DFT results

When LiErO2 (space group P21/c) is calculated with r2SCAN meta-GGA, the m*_DOS (electrons) is 0.47 m0, the effective density of states in the conduction band at 300 K is 8e+18 cm⁻³, the energy separation to the next conduction band is 1.16 eV, the hole effective mass m_h* is 1.6 m0, the valence band DOS mass is 5.5 m0 and the 300 K effective density of valence-band states N_V is 3.2e+20 cm⁻³.

When eta-carbide Mo4Co2C is calculated with r2SCAN meta-GGA, the molybdenum 4d occupation number per atom is 5.2, the E_F-referenced center of mass of the occupied Mo 4d partial DOS is -3.11 eV, the cobalt 3d occupation number per atom is 7.8, the E_F-referenced center of mass of the occupied Co 3d partial DOS is -2.37 eV, the carbon 2p occupation number per atom is 3.2 and the E_F-referenced center of mass of the occupied C 2p partial DOS is -5.21 eV.

When ScPtGaSi (space group C2/m) is calculated with r2SCAN meta-GGA, the Im ε_inter at ħω = 0.5 eV is 24, the Im ε_inter at ħω = 0.75 eV is 24, the Im ε_inter at ħω = 1 eV is 21, the Im ε_inter at ħω = 1.25 eV is 25, the Im ε_inter at ħω = 1.5 eV is 26 and the Im ε_inter at ħω = 2 eV is 24.

We ran r2SCAN meta-GGA on Pt9CuAl2 (space group P4/mmm) and found that its average net Bader charge per Pt atom is -0.54 e, its average net Bader charge per Cu atom is 0.48 e and its average net Bader charge per Al atom is 2.20 e.